Ru at a Σ = 13 (510)[001] symmetric tilt GB in body-centred cubic Mo, solute at the Mo site with the most free volume, 1 atom per 0.76 nm² | r²SCAN (remark: this method missed its lab check) | segregation energy ΔE_seg from a bulk Mo substitutional site (negative if bound): -0.24 eV